crystal	space group	theory	heat of formation [eV atom⁻¹]	expt.
Na9CoGe6O18	R3c	r2SCAN+rVV10	-1.9	-
SF4	Fdd2	r2SCAN+rVV10	-1.8	-
tetragonal rhenium disilicide	-	r2SCAN	-0.1	formation enthalpy = -0.312 eV/atom (tetragonal, 298 K, uncertainty 31.4 kJ/mol)
Al2GeSe	I-42d	r2SCAN+rVV10	-0.4	-
gallium orthovanadate	C2/m	r2SCAN+U	-2.2	-
ZnBeSi$_{2}$P$_{4}$	I$\bar{4}$	r2SCAN	-0.4	-
Sn3As4	P-43m	r2SCAN+rVV10	-0.1	-
S$_{12}$CO$_{2}$	P$\bar{1}$	HSE06+D3	-0.2	-
Mo$_{3}$LaO$_{6}$	P$\bar{1}$	HSE06	-2.2	-
ordered MgHf$_{0.5}$Zr$_{1.5}$N$_{3}$	C2	PBEsol	-1.7	-
InIrRuZr	F$\bar{4}$3m	r2SCAN+rVV10	-0.7	-
AlTiZr$_{4}$Si$_{2}$N	C2/m	r2SCAN	-1.1	-
NbSrO$_{3}$	Imma	r2SCAN	-3.1	-
Mn4Al3Si4	I4/mmm	r2SCAN	-0.3	-
Mn4Al5Si3	P4mm	r2SCAN+rVV10	-0.3	-
V$_{2}$OsN$_{6}$H$_{6}$	P6$_{3}$/mcm	r2SCAN+rVV10	-0.5	-
Ga$_{4}$WTa$_{4}$Hf	P4/m	r2SCAN+rVV10	-0.3	-
La$_{5}$Ca	P$\bar{3}$m1	r2SCAN	0.0	-
V$_{2}$CrLiS$_{4}$	P3m1	r2SCAN	-1.3	-
CsBr2Cl	P63/mmc	HSE06+D3	-1.1	-
Nb$_{2}$MgO$_{4}$	Pnnm	r2SCAN	-2.8	-
CoAlB$_{2}$O$_{6}$	R$\bar{3}$	r2SCAN+U	-2.5	-
AuAgK$_{2}$	Pmma	r2SCAN+rVV10	-0.1	-
silicon sesquitelluride	C2/m	r2SCAN	-0.1	Si2Te3 (P-31c): formation enthalpy = -18.3 kcal/mol (mass spectrometry of vapour)
Al$_{9}$Ni$_{6}$ScTb$_{2}$	P6/mmm	r2SCAN	-0.7	-
Sc$_{3}$B$_{4}$Se	P$\bar{6}$m2	PBEsol	-1.0	-
ZrPbS$_{3}$	Pnma	r2SCAN+rVV10	-1.3	-
SrCa2Co3N3	P42/mmc	r2SCAN	-0.7	-
Co$_{6}$V$_{2}$NbTi$_{3}$CaNaSb$_{8}$	Pm	r2SCAN	-0.5	-
Sr2ErNbO6	P21/c	r2SCAN+rVV10	-3.5	-
Cu$_{4}$MgAs$_{2}$	P4$_{2}$/mnm	r2SCAN	-0.1	-
NbRbTe$_{2}$	P6$_{3}$/mmc	r2SCAN+rVV10	-0.8	-